Calculated properties

Calculations on tungsten trisulphide (P6/mmm, #191) (at 6 GPa) with PBEsol yield a V/N of 25.4 Å^3/atom.
With PBEsol, we obtain for LiLaVAs2 (Pmmm, #47) (in the ferromagnetic phase) a net magnetization of 0.41 μB/atom.
Calculations on RuNiAl2 (Cmmm, #65) (+1% uniaxial strain parallel to [100]) with r2SCAN yield a computed energy gap of 0.00 eV.
Calculations on In2SSeTe (R3m) with PBE+D3(BJ) yield a V/N of 25.5 Å^3/atom.